Computed values

compound; case; method; remark; As IAO charge (ground state) [e]
Al2O3 on GaAs(001) (Ga-term.); "As atom (bonded to 3 Ga at 2.37 to 2.46 Å and 1 Mg at 2.50 Å; bonded to the added Mg; 2.2 Å into the GaAs from the interface) at a Ga dangling bond (backed by two As and one O) with Mg in place of the Ga (charge 0; at the interface) in a stack"; hybrid DFT (HSE06); "one small model of the interface; includes a wider rearrangement of the stack; atoms move off their sites; the defect has rebonded away from its first site"; -0.47